First-principles data

compound, space group, case, method, remark, result
SnV₇, I4/mmm, "Nb at the vanadium position (8-fold site), 1 out of 28", BLYP, -, average DOS within approximately ±0.4 eV of the Fermi level 1.261 states/eV per atom
Sc2GaAl5N8, Cm, "neutral Ga interstitial, 32-atom cell, from the pure elements", MACE-MPA-0 (machine-learned potential), -, energy of formation 6.20 eV
CGa₂Ta₄, Pbam, -, MACE-MPA-0 (machine-learned potential), -, lowest optical phonon frequency at Γ (imaginary shown as negative) 61.93 cm-1
S₃SbY, P2₁/m, "(010)-oriented surface, t_film = 12.2 Å", BLYP, -, CBM depth below vacuum 3.17 eV
IrO₁₂Sc₆, R-3, "neutral H in an interstitial position, supercell of 38 atoms", r²SCAN, -, net spin magnetization integrated over the cell 5 Bohr magnetons; largest local magnetic moment (spin contribution) 1.313 Bohr magnetons
Al₂CaSi₂, P6₃/mmc, "Pb at the Si position, 1 out of 12", GGA-PBEsol, -, average DOS within approximately ±0.4 eV of the Fermi level 0.224 states/eV per atom
Ag₄Au, R-3m, -, GGA-PBEsol, -, elastic stiffness coefficient c33 198.9 GPa; elastic stiffness coefficient c44 27.89 GPa; Voigt-Reuss-Hill Poisson ratio ν_VRH 0.374; polycrystalline longitudinal sound velocity 3.781 km/s; aggregate shear-wave velocity V_S 1.695 km/s; elastic Debye temperature θ_D 222.7 K
YSc4Hf, Amm2, "Ti substituting for Y, 1 in 6", MACE-MPA-0 (machine-learned potential), -, energy of substitution 0.30 eV
Y8P3Se4S, R-3m, "Sc substituting for Y (next to 2 P, 1 S and 3 Se), 1 in 16", HSE06, -, energy of substitution 0.56 eV
H₆LiMnRbTl, P3m1, -, r²SCAN, -, atomic volume 13.8 Å^3/atom
AlTi₂, P6₃/mmc, "neutral Ti vacancy (14-fold site), 36-atom supercell, Al-rich conditions", LDA, doubtful: it includes the strain energy of another functional's geometry, energy of formation 1.98 eV
Hg₂MgSSe₂, Cmc2₁, "(010)-oriented surface, t_film = 7.3 Å", HSE06, -, mean nearest-neighbor separation 2.493 angstrom; vertical distance between the film's topmost and bottommost nuclei 5.492 angstrom; min. internuclear distance 2.365 angstrom
Ag₈Sb, I4/mmm, "(110)-oriented surface, t_film = 12.3 Å", r2SCAN+SOC, doubtful: it includes the strain energy of another functional's geometry, γ_surf 1.11 J m-2
Ag₆Al₅, Cm, "neutral Al vacancy (next to 4 Ag and 8 Al), 33-atom supercell, Al-rich conditions", SevenNet-0 (machine-learned potential), -, energy of formation 0.40 eV
Ag₂GaInSeTe₃, P1, -, MACE-MPA-0 (machine-learned potential), -, bulk modulus K 38 GPa
ordered InP₀.₅Sb₀.₅, I-42d, -, LDA, -, atomic volume 28.5 Å^3/atom